Computed values

| Crystal | Space group | System | Functional | Remark | Result |
|---|---|---|---|---|---|
| Ge4Sn4Se3STe4 | Pm, No. 6 | - | GGA-PBEsol | - | formation enthalpy -0.26 eV per atom |
| Cd4BeSe5 | I-4, No. 82 | - | PET-OMAD-S+D3(BJ) (machine-learned potential) | - | average volume per atom 24.5 A^3/atom |
| Sc4IrNi2Zn | R-3m | - | r²SCAN | - | mean density of states in a window of roughly ±0.4 eV centred on EF 0.596 states/eV per atom |
| AgPt5Ca6 | Cmmm, No. 65 | - | GGA-PBEsol | - | formation enthalpy -0.73 eV per atom |
| AlIn5As6 | R3, No. 146 | neutral vacancy on the As sublattice (site 4 of 4), 48-atom supercell | TM | - | calculated largest spacing between adjacent energy levels near the Fermi level 0.840 eV; calculated HOMO-LUMO energy gap ΔEHL 0.000 eV |
| AlBa2 | P-62m, No. 189 | (10-10) surface, 22.7 Å thin film | HSE | doubtful: it includes the strain energy of another functional's geometry | surface energy σ 0.35 J/m² |
| copper zinc silicon selenide | Pmn2_1, No. 31 | As dopant on a Zn site, on 1 of 4 sublattice sites | HSE | - | a 7.987 Å; unit-cell parameter b 6.739 Å; cell length c 6.516 Å; average distance from the dopant site to its 4 nearest neighbors 2.700 Å; relative change in volume per atom 1.812 % |
| silicon(IV) oxide | I-42d, No. 122 | Mg dopant on a Si site, on 1 of 16 sublattice sites | r²SCAN | doubtful | substitutional energy 7.40 eV |
| ZnCd5O6 | C2/m, No. 12 | (010) surface, 14.7 Å thin film | HISS | - | electron affinity (EA) 4.05 eV |
| MnSe2O5 | C2/c, No. 15 | neutral vacancy on the Mn sublattice, 32-atom supercell | r2SCAN+rVV10 | - | total spin moment per cell 13 μB; largest local spin magnetic moment μ_spin 4.293 μB |
| Cd4STe3 | Cm | - | GGA-PBEsol | - | calculated band gap Eg 0.21 eV |
| Ni3FeMn4Ge4 | Imm2, No. 44 | - | GGA-PBEsol | - | average volume per atom 11.9 A^3/atom |
| Sr7H12Cl2 | P-6, No. 174 | - | HSE | - | calculated largest spacing between adjacent energy levels near the Fermi level 4.968 eV; calculated HOMO-LUMO energy gap ΔEHL 4.968 eV |
| V2Mo2S5Te3 | P3m1, No. 156 | Bi dopant on a Te site (site 1 of 3), on 1 of 9 sublattice sites | r2SCAN+rVV10 | - | a 3.303 Å; cell length c 26.03 Å; average distance from the dopant site to its 3 nearest neighbors 2.900 Å; relative change in volume per atom -0.209 % |
| Ti2NbIn | Fm-3m | - | r2SCAN+rVV10 | - | mean density of states in a window of roughly ±0.4 eV centred on EF 0.899 states/eV per atom |
| Hf3Si | - | thin film exposing the (111) face, thickness ~7 Å, Ni replacing the outermost Hf atoms | GGA-PBEsol | - | mean density of states in a window of roughly ±0.2 eV centred on EF 0.952 states/eV per atom |
| AlCu11 | P-62m, No. 189 | (10-10) surface, 7.6 Å thin film | HSEsol | - | calculated band gap Eg 0.00 eV |
| CrLiKO4 | I-4, No. 82 | Ta dopant on a Cr site, on 1 of 4 sublattice sites | MS0 | doubtful: the cell's symmetry or starting geometry may have kept it from a lower structure | largest local spin magnetic moment μ_spin 0.226 μB |
| In3PdRh2Mg3 | P-62m, No. 189 | - | r²SCAN | - | mean density of states in a window of roughly ±0.4 eV centred on EF 0.419 states/eV per atom |
| Ni3PtSi4 | P2_1/m, No. 11 | (010) surface, 8.5 Å thin film | r²SCAN | - | work function Φ 4.78 eV |
| Ni2PtW | I-4m2, No. 119 | (100) surface, 3.6 Å thin film | r²SCAN | - | surface energy σ 2.71 J/m² |
| CoIr3Ru | C2/m, No. 12 | (001) surface, 10.1 Å thin film | r²SCAN | doubtful | net magnetization 0.30 μB/atom |
| Sn6SiO8 | I-4m2, No. 119 | Pt dopant on a Sn site, on 1 of 12 sublattice sites | LDA | doubtful: it includes the strain energy of another functional's geometry | substitutional energy 3.83 eV |
| Ca5SrS6 | C2/m, No. 12 | (010) surface, 18.1 Å thin film | HSE | - | electron affinity (EA) 2.12 eV |
| molybdenum hemicarbide | - | thin film exposing the (11-20) face, thickness ~10 Å, W replacing the outermost Mo atoms | r²SCAN | - | mean density of states in a window of roughly ±0.2 eV centred on EF 0.688 states/eV per atom |
| SnSc4C2Sb | P-6m2, No. 187 | - | LDA | - | mean density of states in a window of roughly ±0.4 eV centred on EF 0.334 states/eV per atom |
| In7Pd3 | Im-3m, No. 229 | Sn dopant on an In site (4-fold site), on 1 of 28 sublattice sites | HSE | - | mean density of states in a window of roughly ±0.4 eV centred on EF 0.194 states/eV per atom |
| ZnSnSSe | P3m1, No. 156 | atomically thin sheet, 2 monolayers | r2SCAN+rVV10 | doubtful | IP 5.09 eV |
| Pd6BBi2 | Fm-3m | - | OFR2 | doubtful: it includes the strain energy of another functional's geometry | formation enthalpy -0.23 eV per atom |
| RuNb2 | - | thin film exposing the (001) face, approximately 10 Å thick | LDA | - | work function Φ 4.31 eV |
| Hg2Cd2SSe3 | Pm, No. 6 | - | LDA | - | calculated HOMO-LUMO energy gap ΔEHL 0.000 eV |
| Nb2Ta5C7 | R-3m, No. 166 | - | GGA-PBEsol | - | mean density of states in a window of roughly ±0.4 eV centred on EF 0.320 states/eV per atom |